{"formula": "NaAg2SbO4", "sg": "P4122", "xc": "r2SCAN meta-GGA", "total magnetic moment per atom [μB per atom]": 0.00}
{"formula": "LuWN3", "sg": "P21/m", "xc": "r2SCAN meta-GGA", "total magnetic moment per atom [μB per atom]": 0.00}
{"formula": "K13Sc24S40", "sg": "P3m1", "xc": "r2SCAN+rVV10", "total magnetic moment per atom [μB per atom]": 0.00}
{"formula": "CrAsO3", "sg": "Pnma", "xc": "r2SCAN+U", "total magnetic moment per atom [μB per atom]": 0.00}
{"formula": "K12PdTi11S30", "sg": "P1", "xc": "r2SCANh", "total magnetic moment per atom [μB per atom]": 0.00}
{"formula": "Ba2SrMgTa2O9", "sg": "P63/mmc", "xc": "r2SCAN meta-GGA", "total magnetic moment per atom [μB per atom]": 0.00}
{"formula": "Zr25Pd27Sn26", "sg": "R3", "xc": "r2SCAN meta-GGA", "remark": "the magnetic order is undecided", "total magnetic moment per atom [μB per atom]": 0.00}
{"formula": "Ru4Si7", "sg": "R3", "xc": "r2SCAN meta-GGA", "total magnetic moment per atom [μB per atom]": 0.00}
{"formula": "BiNb7B8O32", "sg": "I-42m", "xc": "r2SCANh", "total magnetic moment per atom [μB per atom]": 0.00}
{"formula": "La2Mg16Al", "sg": "R3m", "xc": "r2SCAN meta-GGA", "total magnetic moment per atom [μB per atom]": 0.00}
{"formula": "BaSb2O4", "sg": "C2/m", "xc": "r2SCAN meta-GGA", "total magnetic moment per atom [μB per atom]": 0.00}
{"formula": "Ba7AgAl17Se32", "sg": "P1", "xc": "r2SCAN meta-GGA", "total magnetic moment per atom [μB per atom]": 0.00}